Relaxed structures from a DFT study of Mn on Nb's site at the 1/2⟨111⟩ 71° mixed dislocation in Nb (Im-3m)

They can include metastable forms and reference structures, such as a clean host or a free molecule. Learned potentials proposed many of the starting structures, and made any amorphous part.

The defect in the dipole's cell (MnNb413), relaxed in PBEsol with the first 225 atoms held:
414
Lattice="30.7444 0 -0.4724 1.2565 27.8429 0.4441 0 0 8.5031" pbc="T T T"
Nb 26.394 3.085 -0.128
Nb 18.149 3.307 -0.14
Nb 22.319 5.407 -0.131
Nb 30.457 5.461 -0.126
Nb 26.357 7.661 -0.135
Nb 18.396 7.866 -0.108
Nb 14.752 10.514 -0.018
Nb 10.872 8.431 0.123
Nb 10.966 13.136 0.099
Nb 14.827 15.341 0.065
Nb 7.105 10.689 0.186
Nb 3.557 7.941 0.307
Nb 3.998 3.44 0.402
Nb 8.165 5.905 0.442
Nb 8.289 1.437 0.559
Nb 16.674 1.158 0.729
Nb 12.51 3.631 0.707
Nb 20.915 3.177 0.809
Nb 29.146 3.159 0.826
Nb 25.023 5.361 0.81
Nb 16.885 5.607 0.83
Nb 29.027 7.71 0.813
Nb 21.031 7.76 0.818
Nb 17.26 10.335 0.872
Nb 13.279 8.176 0.956
Nb 13.538 13.018 1
Nb 9.66 15.501 1.049
Nb 13.57 17.788 1.04
Nb 9.613 20.188 1.047
Nb 13.65 22.444 1.043
Nb 9.574 24.763 1.041
Nb 5.377 26.858 0.972
Nb 9.675 10.825 1.059
Nb 13.706 26.983 1.07
Nb 6.088 8.137 1.176
Nb 2.453 5.571 1.292
Nb 2.664 1.147 1.396
Nb 6.842 3.615 1.421
Nb 11.069 1.441 1.576
Nb 19.48 0.996 1.702
Nb 15.344 3.463 1.724
Nb 11.181 5.919 1.677
Nb 23.657 3.092 1.754
Nb 27.733 5.382 1.756
Nb 19.61 5.498 1.765
Nb 23.688 7.681 1.753
Nb 15.797 7.991 1.822
Nb 19.812 10.186 1.781
Nb 12.248 10.722 1.935
Nb 16.075 12.85 1.887
Nb 8.502 8.416 1.996
Nb 8.373 13.119 2.012
Nb 12.254 15.465 1.982
Nb 16.162 17.668 1.966
Nb 8.328 17.838 1.99
Nb 12.283 20.17 1.993
Nb 16.358 22.355 1.983
Nb 8.236 22.465 1.99
Nb 12.312 24.758 1.993
Nb 16.486 26.857 2.045
Nb 8.168 26.983 1.956
Nb 4.601 10.456 2.142
Nb 0.938 7.81 2.226
Nb 1.182 3.284 2.259
Nb 5.244 5.707 2.257
Nb 5.489 1.309 2.388
Nb 9.678 3.696 2.482
Nb 13.861 1.32 2.578
Nb 26.394 3.085 2.706
Nb 18.149 3.307 2.694
Nb 22.319 5.407 2.704
Nb 30.457 5.461 2.708
Nb 14.103 5.736 2.703
Nb 26.357 7.661 2.7
Nb 18.396 7.866 2.727
Nb 14.752 10.515 2.816
Nb 10.966 13.136 2.933
Nb 14.827 15.341 2.9
Nb 10.952 17.855 2.938
Nb 14.94 20.092 2.929
Nb 10.946 22.489 2.937
Nb 6.821 24.687 2.921
Nb 15.053 24.675 2.938
Nb 10.939 27.037 2.932
Nb 10.872 8.432 2.958
Nb 7.105 10.689 3.02
Nb 3.557 7.941 3.141
Nb 3.998 3.44 3.236
Nb 8.165 5.905 3.276
Nb 8.289 1.437 3.393
Nb 12.509 3.631 3.541
Nb 16.674 1.158 3.563
Nb 20.915 3.177 3.643
Nb 25.023 5.361 3.644
Nb 29.027 7.71 3.647
Nb 29.146 3.159 3.66
Nb 16.885 5.607 3.665
Nb 21.031 7.76 3.652
Nb 17.26 10.335 3.706
Nb 13.28 8.177 3.79
Nb 13.538 13.018 3.834
Nb 5.377 26.858 3.806
Nb 9.676 10.825 3.894
Nb 9.66 15.501 3.884
Nb 13.57 17.788 3.875
Nb 9.613 20.188 3.881
Nb 13.65 22.444 3.878
Nb 9.574 24.763 3.875
Nb 13.706 26.983 3.904
Nb 6.088 8.137 4.011
Nb 2.453 5.571 4.126
Nb 2.664 1.147 4.23
Nb 6.842 3.615 4.256
Nb 11.069 1.441 4.411
Nb 19.48 0.996 4.537
Nb 11.181 5.919 4.512
Nb 23.656 3.092 4.588
Nb 15.344 3.463 4.558
Nb 27.733 5.382 4.591
Nb 19.61 5.498 4.599
Nb 23.688 7.681 4.587
Nb 19.812 10.186 4.616
Nb 15.797 7.991 4.657
Nb 16.075 12.85 4.722
Nb 8.502 8.416 4.83
Nb 12.248 10.722 4.769
Nb 8.373 13.119 4.846
Nb 12.254 15.465 4.816
Nb 16.162 17.668 4.8
Nb 8.328 17.838 4.824
Nb 12.283 20.17 4.828
Nb 16.358 22.355 4.817
Nb 8.236 22.465 4.825
Nb 12.312 24.758 4.828
Nb 8.168 26.983 4.79
Nb 16.486 26.857 4.879
Nb 4.601 10.456 4.977
Nb 1.182 3.284 5.094
Nb 5.244 5.707 5.091
Nb 0.938 7.81 5.06
Nb 5.489 1.309 5.222
Nb 9.678 3.696 5.316
Nb 13.861 1.319 5.412
Nb 26.393 3.085 5.54
Nb 18.149 3.307 5.528
Nb 22.319 5.407 5.538
Nb 30.457 5.461 5.543
Nb 14.103 5.736 5.537
Nb 26.357 7.661 5.534
Nb 18.396 7.866 5.561
Nb 14.752 10.514 5.65
Nb 14.827 15.341 5.734
Nb 10.872 8.432 5.792
Nb 10.966 13.136 5.768
Nb 10.952 17.856 5.772
Nb 14.94 20.092 5.763
Nb 10.947 22.489 5.772
Nb 6.821 24.687 5.755
Nb 15.053 24.675 5.772
Nb 10.939 27.037 5.767
Nb 7.105 10.689 5.855
Nb 3.557 7.941 5.976
Nb 3.998 3.44 6.071
Nb 8.165 5.905 6.11
Nb 8.289 1.437 6.228
Nb 16.674 1.158 6.397
Nb 12.51 3.63 6.376
Nb 20.914 3.177 6.478
Nb 29.146 3.159 6.495
Nb 25.023 5.361 6.478
Nb 16.885 5.607 6.499
Nb 29.027 7.71 6.481
Nb 21.031 7.76 6.487
Nb 17.26 10.335 6.54
Nb 13.28 8.177 6.625
Nb 5.377 26.858 6.64
Nb 9.676 10.825 6.728
Nb 13.538 13.018 6.668
Nb 9.66 15.502 6.718
Nb 13.57 17.788 6.709
Nb 9.613 20.188 6.715
Nb 13.65 22.444 6.712
Nb 9.574 24.763 6.71
Nb 13.706 26.983 6.739
Nb 6.088 8.137 6.845
Nb 2.453 5.571 6.96
Nb 2.664 1.147 7.064
Nb 6.842 3.615 7.09
Nb 11.069 1.441 7.245
Nb 11.181 5.919 7.346
Nb 19.48 0.996 7.371
Nb 23.656 3.092 7.422
Nb 15.344 3.463 7.393
Nb 27.733 5.382 7.425
Nb 19.61 5.498 7.433
Nb 23.687 7.681 7.422
Nb 19.812 10.186 7.45
Nb 15.797 7.991 7.491
Nb 12.248 10.722 7.603
Nb 16.075 12.85 7.556
Nb 16.162 17.668 7.634
Nb 8.168 26.983 7.624
Nb 8.502 8.416 7.665
Nb 8.373 13.119 7.68
Nb 12.254 15.465 7.651
Nb 8.328 17.838 7.658
Nb 12.283 20.17 7.662
Nb 16.358 22.355 7.652
Nb 8.236 22.465 7.659
Nb 12.312 24.758 7.662
Nb 16.486 26.857 7.713
Nb 4.601 10.456 7.811
Nb 1.182 3.284 7.928
Nb 5.244 5.707 7.926
Nb 0.938 7.81 7.894
Nb 5.489 1.31 8.056
Nb 13.861 1.32 8.246
Nb 9.678 3.696 8.15
Nb 14.103 5.736 8.371
Nb 10.952 17.855 8.606
Nb 14.94 20.092 8.598
Nb 10.947 22.489 8.606
Nb 6.821 24.687 8.589
Nb 15.053 24.675 8.607
Nb 10.939 27.037 8.601
Nb 22.268 0.868 -0.162
Nb 30.169 14.874 -0.202
Nb 30.586 0.979 -0.065
Nb 22.402 10.07 -0.126
Nb 30.251 10.109 -0.138
Nb 26.305 12.356 -0.136
Nb 18.605 12.68 -0.052
Nb 22.446 14.859 -0.07
Nb 18.731 17.525 0.047
Nb 19.075 22.241 0.086
Nb 3.263 12.772 0.235
Nb 23.436 24.236 0.195
Nb 19.287 26.698 0.181
Nb 27.676 26.382 0.344
Nb 27.689 21.828 0.39
Nb 28.879 17.117 0.731
Nb 25.033 0.805 0.811
Nb 25.015 10.001 0.809
Nb 28.899 12.418 0.796
Nb 25.003 14.741 0.813
Nb 25.19 19.488 0.777
Nb 21.147 12.523 0.854
Nb 21.258 17.363 0.944
Nb 17.379 15.185 0.971
Nb 5.716 17.743 1.049
Nb 17.579 19.981 1.024
Nb 21.834 22.118 1.044
Nb 5.508 22.387 1.038
Nb 1.195 24.38 0.973
Nb 5.803 12.969 1.114
Nb 1.635 19.91 1.06
Nb 17.812 24.548 1.054
Nb 1.965 15.08 1.153
Nb 22.101 26.539 1.163
Nb 2.08 10.262 1.253
Nb 26.275 24.127 1.251
Nb 30.462 26.51 1.348
Nb 30.691 22.1 1.469
Nb 31.376 17.391 1.601
Nb 27.586 14.728 1.735
Nb 27.523 19.369 1.671
Nb 27.798 0.852 1.782
Nb 27.64 10.012 1.755
Nb 23.715 12.402 1.771
Nb 23.759 17.177 1.822
Nb 19.912 15.018 1.872
Nb 20.192 19.861 1.936
Nb 4.502 15.274 2.039
Nb 4.28 20.042 1.991
Nb 24.724 21.951 2.049
Nb 20.608 24.395 2.018
Nb 4.03 24.557 1.958
Nb 0.726 12.573 2.18
Nb 24.903 26.406 2.162
Nb 29.097 24.185 2.304
Nb 30.178 14.87 2.639
Nb 29.88 19.683 2.567
Nb 22.267 0.866 2.673
Nb 22.402 10.071 2.709
Nb 30.252 10.107 2.697
Nb 26.305 12.354 2.694
Nb 26.305 17.039 2.695
Nb 30.586 0.981 2.768
Nb 18.604 12.68 2.784
Nb 22.443 14.859 2.761
Nb 22.736 19.705 2.821
Nb 2.546 26.688 2.815
Nb 18.729 17.526 2.881
Nb 6.94 20.139 2.932
Nb 19.077 22.24 2.919
Nb 2.765 22.269 2.923
Nb 7.067 15.431 2.951
Nb 3.151 17.588 2.964
Nb 23.442 24.228 3.028
Nb 19.289 26.697 3.016
Nb 3.266 12.771 3.068
Nb 27.681 26.386 3.178
Nb 27.751 21.888 3.274
Nb 25.032 0.803 3.647
Nb 25.017 10.001 3.644
Nb 28.904 12.416 3.633
Nb 28.87 17.134 3.56
Nb 25.178 19.465 3.63
Nb 21.147 12.526 3.69
Nb 25.002 14.736 3.652
Nb 17.38 15.187 3.807
Nb 21.256 17.364 3.783
Nb 1.201 24.387 3.806
Nb 5.803 12.968 3.948
Nb 5.719 17.742 3.885
Nb 1.671 19.903 3.902
Nb 17.586 19.982 3.86
Nb 21.839 22.119 3.873
Nb 5.509 22.388 3.874
Nb 17.814 24.546 3.888
Nb 1.97 15.076 3.988
Nb 22.106 26.536 3.999
Nb 2.08 10.261 4.087
Nb 26.288 24.122 4.085
Nb 30.469 26.518 4.184
Nb 30.696 22.117 4.308
Nb 31.373 17.384 4.441
Nb 27.799 0.853 4.617
Nb 27.641 10.012 4.591
Nb 23.718 12.403 4.604
Nb 27.602 14.728 4.568
Nb 27.518 19.372 4.629
Nb 19.914 15.022 4.707
Nb 23.758 17.185 4.664
Nb 20.209 19.867 4.779
Nb 4.285 20.04 4.828
Nb 20.61 24.397 4.85
Nb 4.03 24.559 4.793
Nb 4.503 15.271 4.875
Nb 24.728 21.936 4.885
Nb 0.729 12.574 5.014
Nb 24.91 26.401 4.997
Nb 29.098 24.188 5.142
Nb 29.895 19.688 5.412
Nb 22.267 0.869 5.507
Nb 22.403 10.073 5.543
Nb 30.253 10.108 5.532
Nb 26.308 12.358 5.531
Nb 30.169 14.88 5.473
Nb 26.293 17.036 5.537
Nb 30.586 0.982 5.604
Nb 18.606 12.681 5.618
Nb 22.45 14.867 5.597
Nb 18.734 17.526 5.717
Nb 22.794 19.719 5.672
Nb 2.548 26.692 5.653
Nb 7.068 15.431 5.787
Nb 3.145 17.587 5.801
Nb 6.94 20.139 5.768
Nb 19.08 22.241 5.753
Nb 2.758 22.272 5.756
Nb 19.288 26.699 5.85
Nb 3.265 12.769 5.905
Nb 23.443 24.233 5.855
Nb 27.683 26.385 6.01
Nb 27.755 21.798 6.181
Nb 28.841 17.184 6.425
Nb 25.033 0.804 6.48
Nb 25.017 10.002 6.478
Nb 28.902 12.418 6.462
Nb 21.15 12.526 6.523
Nb 25.007 14.741 6.491
Nb 17.38 15.185 6.641
Nb 21.265 17.374 6.613
Nb 25.326 19.523 6.559
Nb 1.196 24.389 6.64
Nb 5.715 17.742 6.719
Nb 1.66 19.904 6.749
Nb 17.581 19.982 6.691
Nb 21.837 22.118 6.7
Nb 5.506 22.388 6.707
Nb 17.815 24.548 6.723
Nb 5.803 12.968 6.783
Nb 1.965 15.075 6.819
Nb 22.104 26.541 6.83
Nb 2.081 10.261 6.922
Nb 26.283 24.121 6.916
Nb 30.464 26.516 7.017
Nb 30.687 22.116 7.146
Nb 31.372 17.39 7.275
Nb 27.64 10.013 7.424
Nb 23.717 12.405 7.44
Nb 27.593 14.729 7.402
Mn 27.556 19.24 7.386
Nb 27.798 0.851 7.452
Nb 19.914 15.019 7.539
Nb 23.768 17.193 7.494
Nb 20.192 19.866 7.601
Nb 4.026 24.557 7.627
Nb 4.501 15.273 7.709
Nb 4.283 20.042 7.665
Nb 24.667 21.993 7.719
Nb 20.611 24.396 7.686
Nb 0.725 12.577 7.848
Nb 24.905 26.408 7.83
Nb 29.082 24.178 7.973
Nb 29.773 19.687 8.176
Nb 26.335 17.085 8.34
Nb 22.743 19.711 8.479
Nb 2.546 26.689 8.486
Nb 7.068 15.431 8.62
Nb 3.142 17.595 8.637
Nb 6.942 20.139 8.603
Nb 2.757 22.268 8.596

The defect in the dipole's cell (MnNb413), relaxed in PBEsol with the first 219 atoms held:
414
Lattice="30.7444 0 -0.4724 1.2565 27.8429 0.4441 0 0 8.5031" pbc="T T T"
Nb 30.589 0.987 -0.059
Nb 26.394 3.085 -0.128
Nb 18.149 3.307 -0.14
Nb 22.319 5.407 -0.131
Nb 30.457 5.461 -0.126
Nb 26.357 7.661 -0.135
Nb 18.396 7.866 -0.108
Nb 30.254 10.107 -0.138
Nb 14.752 10.514 -0.018
Nb 10.872 8.431 0.123
Nb 10.966 13.136 0.099
Nb 7.105 10.689 0.186
Nb 3.264 12.769 0.234
Nb 3.557 7.941 0.307
Nb 3.998 3.44 0.402
Nb 8.165 5.905 0.442
Nb 8.289 1.437 0.559
Nb 12.51 3.631 0.707
Nb 20.915 3.177 0.809
Nb 29.146 3.159 0.826
Nb 25.023 5.361 0.81
Nb 16.885 5.607 0.83
Nb 29.027 7.71 0.813
Nb 21.031 7.76 0.818
Nb 13.279 8.176 0.956
Nb 9.66 15.501 1.049
Nb 9.613 20.188 1.047
Nb 5.512 22.385 1.038
Nb 9.574 24.763 1.041
Nb 5.377 26.858 0.972
Nb 9.675 10.825 1.059
Nb 5.803 12.966 1.114
Nb 5.719 17.738 1.05
Nb 13.706 26.983 1.07
Nb 6.088 8.137 1.176
Nb 2.453 5.571 1.292
Nb 2.082 10.26 1.252
Nb 2.664 1.147 1.396
Nb 6.842 3.615 1.421
Nb 11.069 1.441 1.576
Nb 15.344 3.463 1.724
Nb 11.181 5.919 1.677
Nb 23.657 3.092 1.754
Nb 27.733 5.382 1.756
Nb 19.61 5.498 1.765
Nb 23.688 7.681 1.753
Nb 15.797 7.991 1.822
Nb 12.248 10.722 1.935
Nb 8.502 8.416 1.996
Nb 8.373 13.119 2.012
Nb 4.503 15.269 2.04
Nb 8.328 17.838 1.99
Nb 4.289 20.036 1.993
Nb 8.236 22.465 1.99
Nb 4.041 24.561 1.959
Nb 12.312 24.758 1.993
Nb 8.168 26.983 1.956
Nb 4.601 10.456 2.142
Nb 0.938 7.81 2.226
Nb 1.182 3.284 2.259
Nb 5.244 5.707 2.257
Nb 5.489 1.309 2.388
Nb 9.678 3.696 2.482
Nb 13.861 1.32 2.578
Nb 26.394 3.085 2.706
Nb 18.149 3.307 2.694
Nb 22.319 5.407 2.704
Nb 30.457 5.461 2.708
Nb 14.103 5.736 2.703
Nb 26.357 7.661 2.7
Nb 18.396 7.866 2.727
Nb 30.254 10.107 2.697
Nb 30.589 0.987 2.775
Nb 14.752 10.515 2.816
Nb 2.558 26.698 2.823
Nb 10.966 13.136 2.933
Nb 10.952 17.855 2.938
Nb 6.943 20.136 2.934
Nb 10.946 22.489 2.937
Nb 6.821 24.687 2.921
Nb 10.939 27.037 2.932
Nb 10.872 8.432 2.958
Nb 7.105 10.689 3.02
Nb 7.068 15.429 2.952
Nb 3.148 17.584 2.966
Nb 3.557 7.941 3.141
Nb 3.264 12.769 3.068
Nb 3.998 3.44 3.236
Nb 8.165 5.905 3.276
Nb 8.289 1.437 3.393
Nb 12.509 3.631 3.541
Nb 20.915 3.177 3.643
Nb 25.023 5.361 3.644
Nb 29.027 7.71 3.647
Nb 29.146 3.159 3.66
Nb 16.885 5.607 3.665
Nb 21.031 7.76 3.652
Nb 13.28 8.177 3.79
Nb 5.377 26.858 3.806
Nb 9.676 10.825 3.894
Nb 5.803 12.967 3.948
Nb 9.66 15.501 3.884
Nb 5.718 17.738 3.884
Nb 9.613 20.188 3.881
Nb 5.512 22.385 3.873
Nb 9.574 24.763 3.875
Nb 13.706 26.983 3.904
Nb 6.088 8.137 4.011
Nb 2.453 5.571 4.126
Nb 2.081 10.26 4.086
Nb 2.664 1.147 4.23
Nb 6.842 3.615 4.256
Nb 11.069 1.441 4.411
Nb 11.181 5.919 4.512
Nb 23.656 3.092 4.588
Nb 15.344 3.463 4.558
Nb 27.733 5.382 4.591
Nb 19.61 5.498 4.599
Nb 23.688 7.681 4.587
Nb 15.797 7.991 4.657
Nb 8.502 8.416 4.83
Nb 12.248 10.722 4.769
Nb 8.373 13.119 4.846
Nb 8.328 17.838 4.824
Nb 4.289 20.036 4.827
Nb 8.236 22.465 4.825
Nb 4.041 24.561 4.794
Nb 12.312 24.758 4.828
Nb 8.168 26.983 4.79
Nb 4.503 15.27 4.874
Nb 4.601 10.456 4.977
Nb 1.182 3.284 5.094
Nb 5.244 5.707 5.091
Nb 0.938 7.81 5.06
Nb 5.489 1.309 5.222
Nb 9.678 3.696 5.316
Nb 13.861 1.319 5.412
Nb 26.393 3.085 5.54
Nb 18.149 3.307 5.528
Nb 22.319 5.407 5.538
Nb 30.457 5.461 5.543
Nb 14.103 5.736 5.537
Nb 26.357 7.661 5.534
Nb 30.254 10.107 5.531
Nb 30.589 0.987 5.609
Nb 18.396 7.866 5.561
Nb 14.752 10.514 5.65
Nb 2.558 26.697 5.657
Nb 10.872 8.432 5.792
Nb 10.966 13.136 5.768
Nb 7.069 15.429 5.786
Nb 3.148 17.584 5.801
Nb 10.952 17.856 5.772
Nb 6.943 20.136 5.768
Nb 10.947 22.489 5.772
Nb 6.821 24.687 5.755
Nb 10.939 27.037 5.767
Nb 7.105 10.689 5.855
Nb 3.264 12.769 5.902
Nb 3.557 7.941 5.976
Nb 3.998 3.44 6.071
Nb 8.165 5.905 6.11
Nb 8.289 1.437 6.228
Nb 12.51 3.63 6.376
Nb 20.914 3.177 6.478
Nb 29.146 3.159 6.495
Nb 25.023 5.361 6.478
Nb 16.885 5.607 6.499
Nb 29.027 7.71 6.481
Nb 21.031 7.76 6.487
Nb 13.28 8.177 6.625
Nb 5.377 26.858 6.64
Nb 9.676 10.825 6.728
Nb 9.66 15.502 6.718
Nb 5.719 17.738 6.718
Nb 9.613 20.188 6.715
Nb 5.512 22.385 6.707
Nb 9.574 24.763 6.71
Nb 13.706 26.983 6.739
Nb 6.088 8.137 6.845
Nb 5.803 12.967 6.783
Nb 2.082 10.26 6.921
Nb 2.453 5.571 6.96
Nb 2.664 1.147 7.064
Nb 6.842 3.615 7.09
Nb 11.069 1.441 7.245
Nb 11.181 5.919 7.346
Nb 23.656 3.092 7.422
Nb 15.344 3.463 7.393
Nb 27.733 5.382 7.425
Nb 19.61 5.498 7.433
Nb 23.687 7.681 7.422
Nb 15.797 7.991 7.491
Nb 12.248 10.722 7.603
Nb 4.041 24.561 7.628
Nb 8.168 26.983 7.624
Nb 8.502 8.416 7.665
Nb 8.373 13.119 7.68
Nb 4.503 15.27 7.708
Nb 8.328 17.838 7.658
Nb 4.289 20.036 7.662
Nb 8.236 22.465 7.659
Nb 12.312 24.758 7.662
Nb 4.601 10.456 7.811
Nb 1.182 3.284 7.928
Nb 5.244 5.707 7.926
Nb 0.938 7.81 7.894
Nb 5.489 1.31 8.056
Nb 13.861 1.32 8.246
Nb 9.678 3.696 8.15
Nb 14.103 5.736 8.371
Nb 2.558 26.698 8.491
Nb 7.068 15.429 8.62
Nb 3.148 17.584 8.635
Nb 10.952 17.855 8.606
Nb 6.943 20.136 8.602
Nb 10.947 22.489 8.606
Nb 6.821 24.687 8.589
Nb 10.939 27.037 8.601
Nb 26.335 12.372 -0.152
Nb 22.252 0.85 -0.133
Nb 22.415 10.058 -0.136
Nb 18.656 17.483 0.005
Nb 14.809 15.34 0.055
Nb 19.186 22.21 0.092
Nb 19.333 26.651 0.22
Nb 23.532 24.158 0.298
Nb 27.683 26.446 0.4
Nb 27.983 22.023 0.542
Nb 16.686 1.142 0.741
Nb 28.784 17.263 0.688
Nb 25.017 0.823 0.838
Nb 25.033 10.001 0.806
Nb 28.913 12.449 0.775
Nb 21.153 12.486 0.826
Nb 25.029 14.732 0.794
Nb 24.716 19.478 0.761
Nb 17.258 10.328 0.862
Nb 17.343 15.159 0.944
Nb 21.182 17.287 0.859
Nb 13.53 13.016 0.995
Nb 13.561 17.799 1.037
Nb 17.574 19.992 0.992
Nb 22.108 21.86 1.017
Nb 13.665 22.46 1.04
Nb 1.256 24.412 0.996
Nb 1.949 15.093 1.134
Nb 1.647 19.887 1.062
Nb 17.89 24.514 1.072
Nb 22.116 26.468 1.219
Nb 26.36 24.181 1.36
Nb 30.493 26.557 1.384
Nb 30.777 22.135 1.508
Nb 31.318 17.424 1.577
Nb 19.482 0.975 1.73
Nb 27.597 14.794 1.701
Nb 27.231 19.592 1.659
Nb 27.794 0.876 1.81
Nb 27.652 10.024 1.751
Nb 19.815 10.175 1.769
Nb 23.74 12.384 1.752
Nb 19.877 14.968 1.816
Nb 23.706 17.071 1.764
Nb 16.063 12.84 1.871
Nb 16.135 17.67 1.95
Nb 20.108 19.796 1.873
Nb 12.246 15.466 1.98
Nb 12.287 20.181 1.991
Nb 16.396 22.367 1.975
Nb 20.719 24.292 2.076
Nb 16.514 26.843 2.059
Nb 0.723 12.592 2.164
Nb 24.89 26.399 2.228
Nb 25.059 21.921 2.306
Nb 29.19 24.28 2.385
Nb 29.775 19.756 2.515
Nb 30.149 14.927 2.595
Nb 26.265 17.116 2.641
Nb 22.252 0.852 2.7
Nb 22.415 10.057 2.697
Nb 26.334 12.371 2.683
Nb 22.435 14.789 2.718
Nb 22.512 19.479 2.662
Nb 18.592 12.654 2.755
Nb 18.658 17.482 2.839
Nb 14.808 15.338 2.889
Nb 14.94 20.116 2.919
Nb 19.171 22.218 2.929
Nb 2.78 22.254 2.927
Nb 15.081 24.677 2.936
Nb 23.52 24.165 3.126
Nb 19.327 26.657 3.052
Nb 27.682 26.444 3.233
Nb 27.972 22.019 3.371
Nb 28.792 17.255 3.518
Nb 16.686 1.141 3.576
Nb 25.033 10.001 3.64
Nb 28.914 12.45 3.608
Nb 25.03 14.729 3.635
Nb 25.016 0.82 3.672
Nb 17.259 10.329 3.697
Nb 21.151 12.485 3.655
Nb 21.155 17.234 3.728
Nb 24.871 19.426 3.663
Nb 13.53 13.016 3.83
Nb 17.339 15.161 3.774
Nb 17.564 19.995 3.84
Nb 1.256 24.411 3.831
Nb 13.558 17.799 3.87
Nb 1.639 19.888 3.892
Nb 22.054 21.979 3.922
Nb 13.662 22.46 3.873
Nb 17.884 24.517 3.904
Nb 1.948 15.095 3.968
Nb 22.117 26.474 4.049
Nb 26.357 24.177 4.188
Nb 30.491 26.554 4.219
Nb 30.776 22.133 4.342
Nb 31.322 17.423 4.413
Nb 27.603 14.787 4.537
Nb 27.297 19.57 4.517
Nb 27.794 0.876 4.644
Nb 19.484 0.973 4.565
Nb 27.652 10.023 4.584
Nb 19.817 10.174 4.603
Nb 23.741 12.381 4.587
Nb 23.698 17.075 4.611
Nb 16.063 12.842 4.707
Nb 19.867 14.958 4.652
Nb 20.13 19.797 4.721
Nb 12.246 15.466 4.816
Nb 16.129 17.67 4.785
Nb 12.286 20.181 4.826
Nb 16.386 22.367 4.811
Nb 20.711 24.299 4.914
Nb 16.514 26.841 4.896
Nb 0.724 12.592 4.998
Nb 25.027 21.927 5.128
Nb 24.894 26.403 5.063
Nb 29.189 24.274 5.218
Nb 30.153 14.924 5.431
Nb 29.799 19.75 5.361
Nb 22.254 0.852 5.536
Nb 22.415 10.056 5.533
Nb 26.335 12.369 5.516
Nb 26.265 17.106 5.482
Nb 18.594 12.653 5.588
Nb 22.445 14.788 5.55
Nb 22.52 19.485 5.617
Nb 14.807 15.34 5.725
Nb 18.654 17.489 5.677
Nb 14.942 20.116 5.755
Nb 19.169 22.205 5.767
Nb 2.781 22.254 5.76
Nb 15.08 24.675 5.771
Nb 19.331 26.65 5.888
Nb 23.527 24.166 5.958
Nb 27.685 26.445 6.066
Nb 27.97 22.013 6.203
Nb 16.687 1.139 6.41
Nb 28.915 12.447 6.444
Nb 28.791 17.251 6.359
Nb 25.016 0.82 6.508
Nb 25.034 10 6.475
Nb 17.258 10.33 6.531
Nb 21.153 12.486 6.494
Nb 25.032 14.73 6.472
Nb 24.867 19.444 6.516
Nb 17.342 15.163 6.61
Nb 21.149 17.219 6.556
Nb 13.531 13.016 6.664
Nb 13.559 17.799 6.707
Nb 1.649 19.887 6.729
Nb 17.586 19.998 6.676
Nb 13.663 22.459 6.708
Nb 1.258 24.412 6.665
Nb 17.891 24.507 6.741
Nb 1.949 15.093 6.803
Nb 22.081 21.938 6.782
Nb 22.122 26.467 6.885
Nb 26.363 24.177 7.022
Nb 30.493 26.555 7.051
Nb 31.321 17.421 7.248
Nb 30.779 22.134 7.174
Nb 19.484 0.97 7.398
Nb 27.652 10.023 7.419
Nb 19.816 10.177 7.438
Nb 23.742 12.381 7.418
Nb 27.604 14.784 7.369
Nb 27.288 19.57 7.367
Nb 27.793 0.874 7.479
Nb 16.065 12.842 7.541
Nb 19.874 14.962 7.493
Nb 23.674 17.108 7.457
Nb 16.135 17.676 7.616
Nb 20.212 19.787 7.598
Nb 16.393 22.363 7.641
Nb 12.246 15.466 7.65
Nb 12.284 20.181 7.659
Nb 16.515 26.84 7.73
Nb 0.724 12.592 7.833
Nb 20.731 24.283 7.752
Nb 24.893 26.4 7.898
Nb 25.102 21.953 7.972
Nb 29.192 24.277 8.05
Nb 29.799 19.753 8.199
Nb 30.152 14.923 8.266
Nb 26.253 17.117 8.312
Nb 18.596 12.657 8.424
Nb 22.44 14.789 8.385
Mn 22.468 19.36 8.381
Nb 14.94 20.117 8.587
Nb 2.781 22.255 8.595
Nb 15.083 24.675 8.605
